Computed values

crystal; space group; system; functional; result
MgHg4Te5; R3m; -; r2SCAN+rVV10; magnetization M 0.0 Bohr magnetons per atom
hexagonal InMo2N; P63/mmc, hexagonal; -; DFT (r2SCAN); formation energy per atom -0.1 eV atom⁻¹
tetragonal Ag2RbTe2; I4/mmm, tetragonal; -; r2SCAN+rVV10; "elastic shear modulus 12 GPa; Young's modulus of elasticity 31 GPa"
orthorhombic Al4Cu2LaSi; Pmm2, orthorhombic; -; DFT (r2SCAN); magnetization M 0.0 Bohr magnetons per atom
orthorhombic CdCu2GeS4; -; -; hybrid DFT (HSE06); magnetization M 0.0 Bohr magnetons per atom
trigonal Cu2BaGeS4; P3121, trigonal; -; r2SCAN+rVV10; bulk modulus B 67 GPa
orthorhombic Mg2BaO3; Immm, orthorhombic; temperature: 300; Boltzmann equation in the hybrid HSE06; "direction-averaged lattice thermal conductivity κ_lat at 300 K from the HSE06 phonon BTE 8.94 W/m·K; smallest principal value of the HSE06 BTE lattice thermal conductivity tensor at 300 K 7.37 W/m·K; max/min LTC anisotropy at 300 K (DFT-HSE06 + BTE) 1.41; phonon ⟨Γ/ω⟩ at 300 K (HSE06, BTE) 1.97 %; relative weight of the Wigner coherence term in κ_lat at 300 K (BTE with the HSE06 hybrid functional) 4.37 %"
monoclinic Sn2Mg2AsP3; C2, monoclinic; temperature: 300; hybrid DFT (HSE06); "κph at 300 K along the most thermally conductive direction, from the BTE at the HSE06 level 17.66 W/m·K; average isotopically pure lattice thermal conductivity at 300 K (BTE, HSE06) 16.16 W/m·K; τ_4ph⁻¹/τ_tot⁻¹ for heat-carrying phonons at T = 300 K (HSE06, Boltzmann equation) 7.4 %; κ-weighted median phonon MFP (HSE06, BTE, 300 K) 230.1 nm; a-axis lattice thermal conductivity at 300 K (BTE, HSE06) 17.16 W/m·K; κph,b (300 K, HSE06 BTE) 13.88 W/m·K"
orthorhombic SiNCl; Pca21, orthorhombic; -; DFT (r2SCAN); "mass density 2.37 g/cm3; decomposition energy (negative if stable) -19 meV per atom; cohesive energy per atom 4.95 eV atom⁻¹"
cubic In4SbP3; P-43m, cubic; -; Boltzmann equation in r2SCAN+rVV10; "ratio of coherence conductivity κc to total lattice thermal conductivity κL at 300 K (BTE with the r2SCAN functional) 0.64 %; κL,max/κL,min at 300 K (r2SCAN, BTE) 1.00; minimum over directions of the lattice thermal conductivity κl at 300 K from r2SCAN Boltzmann transport 18.63 W/m·K; average phonon broadening relative to mode frequency at 300 K from the BTE with the r2SCAN functional 0.51 %; average κ_lat (r2SCAN+vdW, 300 K) 18.63 W/m·K"
orthorhombic Ga3InN4(230) surface; Pmn21, orthorhombic; -; DFT (r2SCAN); specific surface energy 1.8 J/m²
cubic InRhSc4; F-43m, cubic; -; DFT-PBEsol; "elastic shear modulus 34 GPa; Young's modulus of elasticity 89 GPa"